DFT results

| compound | symmetry | experiment | method | computed electronic band gap [eV] |
|---|---|---|---|---|
| Al4Ge3O12 | Pnma | - | HSE | 5.6 |
| tricopper silicide | Pmmn | - | r²SCAN | 0.0 |
| AlIr2V3O12 | Imm2 | - | r2SCAN+U | 1.1 |
| NbCa6O8 | Cmmm | - | r²SCAN | 0.4 |
| Hf3Te2Se4 | P31m | - | HSE | 0.7 |
| Ga3NaSe5 | P21/c | - | HSE | 2.7 |
| wurtzite MgS | P63mc | - | evGW0 | 5.8 |
| PbSc2N | P63/mmc | - | GGA-PBEsol | 0.0 |
| Ta7HfGe8As7Se | Pm | - | r²SCAN | 0.0 |
| Ru2Rh2BeSi2 | Pnma | - | r²SCAN | 0.0 |
| orthorhombic germanium monosulfide | - | band gap 1.6 eV | HSE | 0.9 |
| In2MgP4 | I-42d | - | r2SCAN+rVV10 | 1.3 |